{"compound": "GaRh₃Mg₃", "space_group": "Cmmm", "method": "r2SCAN", "Rh 4d electron count per atom (filled states)": 8.8, "centre of gravity of the occupied Rh 4d states with respect to the Fermi energy [eV]": -2.13, "Ga 4s electron count per atom (filled states)": 1.3, "centre of gravity of the occupied Ga 4s states with respect to the Fermi energy [eV]": -6.80, "Ga 4p electron count per atom (filled states)": 2.4, "centre of gravity of the occupied Ga 4p states with respect to the Fermi energy [eV]": -3.28}
{"compound": "LuSrSi₄N₇", "space_group": "P6₃mc", "method": "r2SCAN", "avg. Bader vol. (Sr) [Å³]": 17.0, "avg. Bader vol. (Lu) [Å³]": 11.5, "avg. Bader vol. (Si) [Å³]": 3.3, "avg. Bader vol. (N) [Å³]": 15.5}
{"compound": "Zn₂BiNaF₈", "space_group": "Cmmm", "method": "r2SCAN", "mh* (∥ a) [m₀]": 1.1, "hole eff. mass (b direction) [m₀]": 3.0, "hole effective mass along [001] [m₀]": 4.2}
{"compound": "SnGaY₂", "space_group": "Amm2", "method": "r2SCAN", "elastic stiffness constant C44 [GPa]": 41.9, "elastic stiffness constant C55 [GPa]": 36.2, "elastic stiffness constant C66 [GPa]": 75.2}
{"compound": "Mo₅V₂", "space_group": "C2/m", "method": "r2SCAN", "resistivity × MFP, worst axis [×10⁻¹⁶ Ω m²]": 8.42}
{"compound": "LaY2Al", "space_group": "Amm2", "method": "r2SCAN", "saturation magnetization [T]": 0.026, "spin polarization P at the Fermi energy [%]": 0.0}
{"compound": "Pa2Np2S7", "space_group": "Cm", "method": "r2SCAN", "cell volume per atom [A^3/atom]": 22}
{"compound": "Au₃Pt₂", "space_group": "R-3m", "method": "r2SCAN", "enthalpy of formation [eV per atom]": 0.0}
{"compound": "ScTi2GaN", "space_group": "P4/mmm", "method": "r2SCAN", "magnitude of CQ(Ti) [MHz]": 63.1, "highest Ti NQR frequency [MHz]": 13.4, "principal component of the electric field gradient at the gallium site [×10²¹ V/m²]": 1.18, "asymmetry parameter η of the Ga EFG tensor": 0.14, "magnitude of CQ(Ga) [MHz]": 4.87, "highest Ga NQR frequency [MHz]": 2.44}
{"compound": "Y2CuAl3", "space_group": "Cm", "method": "r2SCAN", "elastic stiffness constant C46 [GPa]": 3.8}
{"compound": "K2NiTiS4", "space_group": "C2/c", "method": "r2SCAN+rVV10", "cell volume per atom [A^3/atom]": 25}
{"compound": "LiYUS4", "space_group": "Imma", "method": "r2SCAN+rVV10", "magnetization M [μB/atom]": 0.3}
{"compound": "TiScSr₂O₆", "space_group": "C2/m", "method": "r2SCAN", "distance between the nearest titanium and oxygen atoms [Å]": 1.95, "distance between the nearest scandium and oxygen atoms [Å]": 2.07, "distance between the nearest strontium and oxygen atoms [Å]": 2.61}
{"compound": "SrBaAs₂", "space_group": "Cm", "method": "r2SCAN+rVV10", "reflectivity for light of wavelength 450 nm [%]": 33, "reflectivity for light of wavelength 550 nm [%]": 31, "reflectivity for light of wavelength 633 nm [%]": 30, "reflectivity for light of wavelength 650 nm [%]": 30}
{"compound": "Ir₂FeMn", "space_group": "P4/mmm", "method": "r2SCAN", "unsigned on-site spin magnetic moment (Mn, w/ SOC) [Bohr magnetons]": 3.45, "unsigned on-site spin magnetic moment (Fe, w/ SOC) [Bohr magnetons]": 3.27, "unsigned on-site spin magnetic moment (Ir, w/ SOC) [Bohr magnetons]": 0.42, "net spin moment with SOC [μB per formula unit]": 0.56}
{"compound": "UPO₄F₂", "space_group": "Pmmn", "method": "HSE06", "highest U on-site moment magnitude within atom-centered spheres [Bohr magnetons]": 0.84}
{"compound": "ZnTe₅", "space_group": "Cmmm", "method": "r2SCAN+rVV10", "L*": 90, "color coordinate a*": 1, "CIE b*": 7, "CIELAB chroma C*": 7}
{"compound": "HfMg₂S₄", "space_group": "P4₁22", "method": "HSE06", "calculated band gap [eV]": 2.7}
{"compound": "HgCu₂Cs₃Cl₉", "space_group": "P-3m1", "method": "r2SCAN+U+rVV10", "Cl 3p electron count per atom (filled states)": 5.6, "centre of gravity of the occupied Cl 3p states with respect to the Fermi energy [eV]": -2.06}
{"compound": "Sn₃LaSe₆", "space_group": "P2₁/m", "method": "r2SCAN+rVV10", "La 5d electron count per atom (filled states)": 1.8, "La 4f electron count per atom (filled states)": 0.2, "centre of gravity of the occupied La 4f states with respect to the Fermi energy [eV]": -1.99, "Sn 5s electron count per atom (filled states)": 1.6, "centre of gravity of the occupied Sn 5s states with respect to the Fermi energy [eV]": -6.77, "Sn 5p electron count per atom (filled states)": 1.9}
{"compound": "VRaLiF₆", "space_group": "C2", "method": "HSE06", "highest V on-site moment magnitude within atom-centered spheres [Bohr magnetons]": 1.54}
{"compound": "CaAgSeF", "space_group": "P4/nmm", "method": "r2SCAN", "enthalpy of formation [eV per atom]": -2.2}
{"compound": "Fr2AmCl6", "space_group": "I4/mmm", "method": "r2SCAN+rVV10", "americium site moment [Bohr magnetons]": 5.08}
{"compound": "La₅Ge₂As", "space_group": "I4/mcm", "method": "r2SCAN", "electronic DOS at the Fermi energy [per eV per atom]": 0.64}
{"compound": "Al₄Pd₃IrLa₂", "space_group": "P-4m2", "method": "r2SCAN", "Pd 4d electron count per atom (filled states)": 9.3, "centre of gravity of the occupied Pd 4d states with respect to the Fermi energy [eV]": -3.78, "Al 3p electron count per atom (filled states)": 2.0, "centre of gravity of the occupied Al 3p states with respect to the Fermi energy [eV]": -2.86}
{"compound": "SnAuSr", "space_group": "Pnma", "method": "r2SCAN", "elastic stiffness constant C44 [GPa]": 40.6, "elastic stiffness constant C55 [GPa]": 31.2, "elastic stiffness constant C66 [GPa]": 28.1}
{"compound": "Ru₃FeO₆", "space_group": "Cmmm", "method": "r2SCAN+U", "electronic DOS at the Fermi energy [per eV per atom]": 0.35}
{"compound": "CuNi", "space_group": "Cm", "method": "r2SCAN", "avg. Bader vol. (Ni) [Å³]": 11.0, "avg. Bader vol. (Cu) [Å³]": 10.8}
{"compound": "InY₂La", "space_group": "Imm2", "method": "r2SCAN", "In 5s electron count per atom (filled states)": 1.2, "centre of gravity of the occupied In 5s states with respect to the Fermi energy [eV]": -5.66, "In 5p electron count per atom (filled states)": 2.3, "centre of gravity of the occupied In 5p states with respect to the Fermi energy [eV]": -1.72}
{"compound": "Tl2PdF4", "space_group": "C2/m", "method": "r2SCAN", "average QTAIM charge of Tl [e]": 0.88, "average QTAIM charge of Pd [e]": 1.06, "average QTAIM charge of F [e]": -0.70}
{"compound": "TlAuSnTe2", "space_group": "P2/c", "method": "r2SCAN+rVV10", "real part of the relative permittivity at 633 nm": 12, "imaginary part of the dielectric function at 633 nm": 18}
{"compound": "RbBiMnCl6", "space_group": "P-31c", "method": "r2SCAN+U+rVV10", "principal component of the electric field gradient at the chlorine site [×10²¹ V/m²]": -7.46, "asymmetry parameter η of the Cl EFG tensor": 0.92, "magnitude of CQ(Cl) [MHz]": 14.7, "highest Cl NQR frequency [MHz]": 8.34}